DFT results

SiH(NMe2)3 adsorbed on β-Si3N4(0001) with 6.0 OH and 6.0 NH per nm², coverage 0.67 per nm², intact / r²SCAN+rVV10 (remark: not checked against measurements; the surface is metastable, as it has a lower form) / E_slab+ads − E_slab − E_ads,free: -0.95 eV
isolated neutral Co–Cs atom pair, lowest electronic state found, spin-unrestricted / scalar-relativistic r²SCAN / N↑ − N↓ at 0.9 Å separation: 0.00 / N↑ − N↓ at 1 Å separation: 0.00 / N↑ − N↓ at 1.1 Å separation: 0.00 / N↑ − N↓ at 1.2 Å separation: 0.00 / N↑ − N↓ at 1.3 Å separation: 0.00 / N↑ − N↓ at 1.4 Å separation: 0.00
β-SiC, defect pair of a silicon-site vacancy and a carbon-site vacancy, in its lowest form at each charge / r2SCAN (remark: one charge would lose its carrier to a band; not checked against measurements) / (0/-) level relative to the valence band maximum: 1.72 eV / pressure coefficient of the energy separation from the VBM up to the (0/-1) level: 0 meV/GPa / pressure coefficient of EC − ε(0/-1): -3 meV/GPa
C [Fd-3m], interstitial N, in the lowest form on its migration path / PBEsol (remark: the same calculation in r2SCAN missed its lab check) / relaxation volume in charge state 0: 9.7 Å3
AlMe3 adsorbed on the bare (101̄0) surface of AlN, coverage 1.08 per nm², intact / RPBE-D3//r²SCAN+rVV10 (remark: not checked against measurements; counts from the monomer, though the vapour can be largely dimers; at best metastable, as a reacted form is lower in r2SCAN+rVV10) / E_slab+ads − E_slab − E_ads,free: -2.70 eV
non-crystalline HfO₂ with 6.7 surface OH groups per square nanometer, reaction [C5H13O2Si]* + Hf(NEtMe)4 → NEtMe* + [C5H13O2Si]Hf(NEtMe)3* (Hf(NEtMe)4 = tetrakis(ethylmethylamido)hafnium) at a full inhibitor layer of trimethoxy(propyl)silane (bound by Si(nPr)(OMe)3 + H* → SiC5H13O2* + CH4O; 2.5 per nm²), 1.19 nm² cell, gas at 10 Pa / transition-state theory on ωB97M-V//r²SCAN+rVV10 (remark: not checked against measurements; from a constrained structure, not a true saddle; one patch of a glass that a learned potential made; with estimated vibrations) / Ea(from adsorbed state, 250 °C) in the Arrhenius rate law: 2.24 eV / log10[k(250 °C)/s⁻¹] for the adsorbed precursor state reacting: -12.2 / log10 of the reactive sticking coefficient at 250 °C: -25.6
free-standing 2H-WS₂ monolayer with P at the S site / HSE06 (remark: depends on the cell's size; the carrier is lower when delocalised; such values missed their lab check) / (+/0) level relative to the valence band maximum: -0.29 eV / (+/0) level's depth below the conduction band minimum: 2.65 eV / defect level ε(+1/0) with respect to the vacuum level: -6.40 eV
GaInZnO₄ [#160], tin-on-gallium substitution, ordered model, charge +1, no free-carrier scattering, 1e20 defects/cm³, averaged over directions / PBEsol (partly with r²SCAN force constants) + T-matrix and Boltzmann transport (remark: the same calculation in r2SCAN missed its lab check on dopants that give free carriers; the defect's scattering is probably a little low; the real, disordered material conducts heat much less well; probably a little high, from the phonon mesh) / suppression of the phonon thermal conductivity at 300 K: 6.5 % / extra thermal resistivity at T = 300 K: 3.0 m K/kW